r2SCAN+U gives Sr₄Ta₃VO₁₂ (space group Im3̄m, #229) an average atomic basin volume of strontium from Bader analysis of 16.4 Å3, an average atomic basin volume of tantalum from Bader analysis of 9.2 Å3, an average atomic basin volume of vanadium from Bader analysis of 8.7 Å3 and an average atomic basin volume of oxygen from Bader analysis of 13.1 Å3.
r2SCAN meta-GGA predicts that ScCo₂Si₄ (space group Pnma, #62) has an average atomic basin volume of scandium from Bader analysis of 9.9 Å3, an average atomic basin volume of cobalt from Bader analysis of 13.6 Å3 and an average atomic basin volume of silicon from Bader analysis of 13.4 Å3.
r2SCAN+rVV10 predicts that Ba₂AuP₃ (space group Fmmm, #69) has an average atomic basin volume of barium from Bader analysis of 26.5 Å3, an average atomic basin volume of gold from Bader analysis of 25.8 Å3 and an average atomic basin volume of phosphorus from Bader analysis of 26.5 Å3.
r2SCAN meta-GGA gives Y₂Ni₃Al₉ (space group C2/c, #15) an average atomic basin volume of yttrium from Bader analysis of 15.5 Å3, an average atomic basin volume of nickel from Bader analysis of 25.1 Å3 and an average atomic basin volume of aluminum from Bader analysis of 12.6 Å3.
r2SCAN meta-GGA predicts that scheelite ScVO₄ has an average atomic basin volume of scandium from Bader analysis of 8.3 Å3, an average atomic basin volume of vanadium from Bader analysis of 6.7 Å3 and an average atomic basin volume of oxygen from Bader analysis of 11.9 Å3.
r2SCAN+rVV10 gives KIBrF (space group R3m, #160) an average atomic basin volume of potassium from Bader analysis of 20.7 Å3, an average atomic basin volume of iodine from Bader analysis of 46.0 Å3, an average atomic basin volume of bromine from Bader analysis of 42.0 Å3 and an average atomic basin volume of fluorine from Bader analysis of 16.9 Å3.
r2SCAN meta-GGA predicts that Pd₄Pt₄Sb (space group I4/mmm, #139) has an average atomic basin volume of palladium from Bader analysis of 14.5 Å3, an average atomic basin volume of platinum from Bader analysis of 16.6 Å3 and an average atomic basin volume of antimony from Bader analysis of 15.3 Å3.
r2SCAN meta-GGA gives Ca₂YSn₉ (space group P4/mmm, #123) an average atomic basin volume of calcium from Bader analysis of 14.3 Å3, an average atomic basin volume of yttrium from Bader analysis of 17.3 Å3 and an average atomic basin volume of tin from Bader analysis of 29.9 Å3.
r2SCAN+U predicts that MgCr₂O(PO₄)₂ (space group Pnma, #62) has an average atomic basin volume of magnesium from Bader analysis of 5.5 Å3, an average atomic basin volume of chromium from Bader analysis of 7.9 Å3, an average atomic basin volume of phosphorus from Bader analysis of 2.7 Å3 and an average atomic basin volume of oxygen from Bader analysis of 14.1 Å3.
r2SCAN meta-GGA predicts that Y₄CoRh₃ (space group P4/mmm, #123) has an average atomic basin volume of yttrium from Bader analysis of 14.8 Å3, an average atomic basin volume of cobalt from Bader analysis of 22.8 Å3 and an average atomic basin volume of rhodium from Bader analysis of 25.6 Å3.
r2SCAN meta-GGA predicts that NbPtGa (space group F4̄3m, #216) has an average atomic basin volume of niobium from Bader analysis of 14.6 Å3, an average atomic basin volume of platinum from Bader analysis of 24.7 Å3 and an average atomic basin volume of gallium from Bader analysis of 15.4 Å3.
r2SCAN meta-GGA predicts that Nb₂Ru₅SiB₂ (space group P4/mbm, #127) has an average atomic basin volume of niobium from Bader analysis of 12.4 Å3, an average atomic basin volume of ruthenium from Bader analysis of 15.0 Å3, an average atomic basin volume of silicon from Bader analysis of 10.7 Å3 and an average atomic basin volume of boron from Bader analysis of 7.2 Å3.
r2SCAN+rVV10 predicts that BaScSb (space group P4/nmm, #129) has an average atomic basin volume of barium from Bader analysis of 32.7 Å3, an average atomic basin volume of scandium from Bader analysis of 16.7 Å3 and an average atomic basin volume of antimony from Bader analysis of 48.6 Å3.
r2SCAN meta-GGA predicts that Ti₂MnFeIr₂Al₂ (space group P4̄m2, #115) has an average atomic basin volume of titanium from Bader analysis of 9.2 Å3, an average atomic basin volume of manganese from Bader analysis of 13.4 Å3, an average atomic basin volume of iron from Bader analysis of 14.1 Å3, an average atomic basin volume of iridium from Bader analysis of 26.6 Å3 and an average atomic basin volume of aluminum from Bader analysis of 6.2 Å3.
r2SCAN meta-GGA predicts that BaIrAgGe (space group P4/nmm, #129) has an average atomic basin volume of barium from Bader analysis of 28.1 Å3, an average atomic basin volume of iridium from Bader analysis of 21.0 Å3, an average atomic basin volume of silver from Bader analysis of 29.1 Å3 and an average atomic basin volume of germanium from Bader analysis of 21.4 Å3.
r2SCAN+U predicts that Mg₃Mn₄O₇ (space group Immm, #71) has an average atomic basin volume of magnesium from Bader analysis of 4.7 Å3, an average atomic basin volume of manganese from Bader analysis of 9.3 Å3 and an average atomic basin volume of oxygen from Bader analysis of 13.3 Å3.
r2SCAN+rVV10 gives BaAg₂SnTe₃S (space group P1, #1) an average atomic basin volume of silver from Bader analysis of 23.0 Å3, an average atomic basin volume of barium from Bader analysis of 28.9 Å3, an average atomic basin volume of tin from Bader analysis of 22.1 Å3, an average atomic basin volume of tellurium from Bader analysis of 40.9 Å3 and an average atomic basin volume of sulfur from Bader analysis of 29.7 Å3.
r2SCAN meta-GGA predicts that SrPt₄B₄ (space group I4/m, #87) has an average atomic basin volume of strontium from Bader analysis of 17.4 Å3, an average atomic basin volume of platinum from Bader analysis of 19.4 Å3 and an average atomic basin volume of boron from Bader analysis of 7.3 Å3.
r2SCAN+U gives K4NaNp3O8 (space group R-3m) an average atomic basin volume of potassium from Bader analysis of 19.2 Å3, an average atomic basin volume of sodium from Bader analysis of 8.6 Å3, an average atomic basin volume of neptunium from Bader analysis of 17.8 Å3 and an average atomic basin volume of oxygen from Bader analysis of 16.4 Å3.
r2SCAN+U gives GdTi2O5 (space group Pbam) an average atomic basin volume of gadolinium from Bader analysis of 14.5 Å3, an average atomic basin volume of titanium from Bader analysis of 7.6 Å3 and an average atomic basin volume of oxygen from Bader analysis of 13.2 Å3.
r2SCAN+rVV10 gives TlBa₃Br₇ (space group Cmcm, #63) an average atomic basin volume of thallium from Bader analysis of 33.2 Å3, an average atomic basin volume of barium from Bader analysis of 28.5 Å3 and an average atomic basin volume of bromine from Bader analysis of 41.0 Å3.
r2SCAN meta-GGA gives Ta₂Nb₃W (space group Cmmm, #65) an average atomic basin volume of tantalum from Bader analysis of 18.4 Å3, an average atomic basin volume of niobium from Bader analysis of 16.2 Å3 and an average atomic basin volume of tungsten from Bader analysis of 20.4 Å3.
r2SCAN meta-GGA predicts that YIrGa₅ (space group P4/mmm, #123) has an average atomic basin volume of yttrium from Bader analysis of 14.9 Å3, an average atomic basin volume of iridium from Bader analysis of 22.7 Å3 and an average atomic basin volume of gallium from Bader analysis of 17.8 Å3.
r2SCAN meta-GGA predicts that K2Mo2O3(O2)4·4H2O (space group P-1) has an average atomic basin volume of potassium from Bader analysis of 19.0 Å3, an average atomic basin volume of molybdenum from Bader analysis of 9.0 Å3, an average atomic basin volume of oxygen from Bader analysis of 15.9 Å3 and an average atomic basin volume of hydrogen from Bader analysis of 2.0 Å3.